Computed values

Formula	Case	Method	Direction-averaged hole mass mh (harmonic mean) [m₀]
cubic BAs	+4.5% strain along the [111] axis, no transverse cell relaxation	LDA	0.241